Compound  Symmetry  System  Method  Remark  Si 2p initial-state CLS (binding-energy scale, perfect-crystal reference) of one atom at a distance of 1.0 Å from the defect centre [eV]  Si 2p initial-state CLS (binding-energy scale, perfect-crystal reference) of one atom at a distance of 2.1 Å from the defect centre [eV]  Initial-state Si 2p core-level binding energy shift relative to the pristine crystal, averaged over 2 atoms at 3.0 Å from the defect center (lower value of 2 inequivalent site types at that distance) [eV]  Initial-state chemical shift of the silicon 2p binding energy, referenced to the perfect lattice, for the atom with the higher value of 2 distinct kinds lying 3.0 Å from the centre of the defect [eV]  Si 2p initial-state CLS (binding-energy scale, perfect-crystal reference) of one atom at a distance of 3.1 Å from the defect centre [eV]  Average change in silicon 2p binding energy from its perfect-crystal value for 2 atoms 3.2 Å from the defect center (initial-state approximation) [eV]
diamond cubic silicon  Fd-3m  Nᵢ–Oᵢ complex, charge state -1  DFT (r2SCAN)  such values missed their lab check; one k-point can split like atoms by about 0.3 eV; the frozen core may make Si's shifts 10 to 20% too large  0.41  -0.41  -0.45  0.34  -0.02  -0.56